Calculated properties

- FeRhO3 [P63/mmc]: PBE0 calculated minimum vertical gap between the valence and conduction bands 3.06 eV, crystallographic density D$_{x}$ 6.51 g cm⁻³, formation energy with respect to competing phases -5 meV atom⁻¹
- Y2TaTe5 [P312]: r²SCAN+rVV10 atomic volume 32.6 A^3/atom
- pyrochroite Mn(OH)$_{2}$: r²SCAN+U crystallographic density D$_{x}$ 3.29 g cm⁻³, formation energy with respect to competing phases -26 meV atom⁻¹ [measured: density = 3.258 g/cm³ (pyrochroite, 291 K, specific gravity)]
- CoInTeO$_{5}$ [P2$_{1}$/c]: r²SCAN+U+rVV10 largest local moment 2.59 μB, min(E$_{non}$-FM) − E$_{FM}$ -6 meV per magnetic atom
- magnesium chromium sulfide Mg$_{2}$Cr$_{2}$S$_{5}$ [Pmm2]: r²SCAN+rVV10 atomic volume 18.3 A^3/atom
- MnSb$_{2}$Se$_{5}$ [P2$_{1}$/m]: r²SCAN+rVV10 (remark: the magnetic order is undecided) largest local moment 3.44 μB, saturation magnetization 0.17 T, magnitude of the spin polarization at the Fermi level 63 %, min(E$_{non}$-FM) − E$_{FM}$ 1 meV per magnetic atom
- Ni2MnO4 [Imma]: r²SCAN+U E$_{f}$ -1.38 eV/atom
- BiSb$_{2}$S$_{5}$ [R$\bar{3}$m]: r²SCAN+rVV10 crystallographic density D$_{x}$ 4.77 g cm⁻³, formation energy with respect to competing phases 177 meV atom⁻¹, crystal binding energy relative to isolated atoms 3.10 eV/atom, density of states at the Fermi level 0.36 per eV per atom
- Co3B7O13I [R3c]: PBEsol+DMFT at 600 K proportion of states on the magnetic ions at that gap's poorer edge 50 %
- Zn2FeScO5 [Pnnm]: r²SCAN+U atomic volume 11.6 A^3/atom
- intermetallic TaMnAl [Cmcm]: r2SCAN largest local moment 3.04 μB, saturation magnetization 0.00 T, magnitude of the spin polarization at the Fermi level 0.00 %, min(E$_{non}$-FM) − E$_{FM}$ -221 meV per magnetic atom
- titanium oxide Ti$_{5}$O$_{8}$ [Cmcm]: r²SCAN+U largest local moment 0.64 μB, saturation magnetization 0.00 T, min(E$_{non}$-FM) − E$_{FM}$ -32 meV per magnetic atom
- CuIn$_{2}$GeO$_{6}$ [P2$_{1}$/m]: r2SCAN (remark: the magnetic order is undecided) magnetic moment per atom 0.03 μB per atom
- calcium lutetium beryllium silicide Ca$_{2}$LuBe$_{2}$Si$_{3}$ [Cmcm]: PBEsol magnetic moment per atom 0.00 μB per atom
- intermetallic CaMg$_{3}$Zn$_{2}$Bi$_{4}$ [C2/m]: r²SCAN+rVV10 magnetic moment per atom 0.00 μB per atom
- bismuth iron oxide Bi$_{2}$FeO$_{5}$ [P42$_{1}$2]: r²SCAN+U bulk modulus B 133 GPa
- monoclinic Li$_{3}$Fe$_{2}$(PO$_{4}$)$_{3}$: r²SCAN+U magnetic moment per atom 0.00 μB per atom
- actinium copper oxide Ac$_{2}$Cu$_{2}$O$_{5}$ [P4$_{2}$/m]: r²SCAN+U shear modulus of elasticity 49 GPa, Young's modulus E 131 GPa
- intermetallic Mn$_{3}$Fe$_{6}$Ir$_{3}$Ga$_{4}$ [Cm]: r2SCAN crystallographic density D$_{x}$ 10.79 g cm⁻³, formation energy with respect to competing phases 106 meV atom⁻¹, crystal binding energy relative to isolated atoms 4.59 eV/atom, density of states at the Fermi level 0.36 per eV per atom
- rubidium niobium oxide RbNbO$_{3}$ [P4mm]: G0W0 from r²SCAN calculated direct–fundamental quasiparticle gap difference (G₀W₀, electron–hole interaction neglected) 1.03 eV
- Hf3PtC2 [C2/m]: r2SCAN bulk modulus B 200 GPa
- yttrium tungsten nitride Y$_{3}$WN$_{5}$ [Pnma]: r2SCAN atomic volume 15.4 A^3/atom
- scandium indium selenide Sc$_{3}$InSe$_{6}$ [P2/c]: r²SCAN+rVV10 crystallographic density D$_{x}$ 4.93 g cm⁻³, formation energy with respect to competing phases 12 meV atom⁻¹, crystal binding energy relative to isolated atoms 4.79 eV/atom
- holmium ruthenium boride HoRuB$_{2}$ [Pnma]: r2SCAN bulk modulus B 198 GPa